Calculated properties

formula & symmetry & system & theory & theoretical band gap [eV] \\
\hline
RhCo6 & C2/m, no. 12 & ε_biax = +1% in the (001) plane & PBEsol+DMFT & 0.0 \\
Ba2Li2STeF2 & P4mm, no. 99 & - & rev-vdW-DF2 & 2.7 \\